Li₄V₃GaO₈ (C2/m, #12); PBE+U; formation energy per atom -2.44 eV atom⁻¹
GaBiO₄ (P3₁21, #152); WC (remark: doubtful: it includes the strain energy of another functional's geometry); formation energy per atom -1.00 eV atom⁻¹